Simulation summary

r²SCAN+rVV10 predicts that MnRhSe2 (Pmm2) has an average Bader charge of Mn of 0.99 e, an average Bader charge of Rh of -0.08 e and an average Bader charge of Se of -0.46 e.
r2SCAN gives Co2PdTa (P4/mmm) an average Bader charge of Ta of 1.37 e, an average Bader charge of Co of -0.27 e and an average Bader charge of Pd of -0.82 e.
r²SCAN+U predicts that CsO9Pu3 (P-1) has an average Bader charge of Cs of 0.92 e, an average Bader charge of Pu of 2.69 e and an average Bader charge of O of -1.00 e.
r²SCAN+rVV10 predicts that Ca4Se3Te (P2/c) has an average Bader charge of Ca of 1.49 e, an average Bader charge of Te of -1.45 e and an average Bader charge of Se of -1.51 e.
r²SCAN+rVV10 gives K2CuSb (Cmcm) an average Bader charge of K of 0.74 e, an average Bader charge of Cu of -0.26 e and an average Bader charge of Sb of -1.22 e.
r²SCAN+rVV10 predicts that InPY2 (R-3m) has an average Bader charge of Y of 1.67 e, an average Bader charge of In of -1.37 e and an average Bader charge of P of -1.98 e.
r2SCAN gives Ca4Sr5 (I4/mmm) an average Bader charge of Sr of 0.57 e and an average Bader charge of Ca of -0.68 e.
r2SCAN gives CuErS3Sr (Cmcm) an average Bader charge of Sr of 1.56 e, an average Bader charge of Er of 1.94 e, an average Bader charge of Cu of 0.39 e and an average Bader charge of S of -1.30 e.